DFT results

* orthorhombic antimony selenide: rev-vdW-DF2 electron band mass 0.42 m₀; vs experimental value: electron mass 2.2 m_e
* CuSiF6 (copper(II) hexafluorosilicate) (P-1, #2), on the lattice of CuGeF6: GGA-PBEsol (remark: doubtful: the gap is so narrow that the bands may be inverted) electron band mass 7.47 m₀